Calculated properties

[r²SCAN+rVV10] a rearranged form of fluorinated β-Ga2O3(010), with terminal F and bridging F, after adsorbing 2.9 HF per nm², 1.37 nm² cell (remark: a rebuilt layer, which a real surface needn't reach; from a provisional projection): ICOHP before modification, averaged over the intact back bonds between Ga and lifted surface O bound to 2 added H = -5.70 eV, post-modification average ICOHP of the intact back-bonds to Ga from a raised surface O coordinated to 2 added H = -5.06 eV